{"formula": "conversion of cyclo[C(CH3)(SiI3)CHCHCHCH]* to cyclo[C(CH3)(SiI2)CHCHCHCH]* + I* over PtSi(011) (Si-terminated, axes chosen so that b < a < c)", "xc": "harmonic transition-state theory on r2SCAN+rVV10//rev-vdW-DF2", "remark": "the same calculation in rev-vdW-DF2 missed its lab check on barriers", "log10 of the forward rate constant in s⁻¹ (200 °C)": 6.8, "log10 of the forward rate constant in s⁻¹ (300 °C)": 8.0, "log10 of the forward rate constant in s⁻¹ (400 °C)": 8.8, "log10 of the backward rate constant in s⁻¹ (300 °C, per site at unit coverages)": -8.5, "log10 of the reaction probability per collision from the gas (300 °C)": 0.0}
{"formula": "the reaction BNB* → BN* + B* on Ir(211)", "xc": "harmonic transition-state theory on rev-vdW-DF2", "remark": "this method missed its lab check on barriers", "log10 of the forward rate constant in s⁻¹ (200 °C)": 0.0, "log10 of the forward rate constant in s⁻¹ (300 °C)": 2.2, "log10 of the forward rate constant in s⁻¹ (400 °C)": 3.8, "log10 of the backward rate constant in s⁻¹ (300 °C, per site at unit coverages)": -2.9}